Simulation summary

formula & symmetry & method & conduction-band effective mass [m_e] \\
\hline
NaBaP & F$\bar{4}$3m & DFT-LDA & 0.23 \\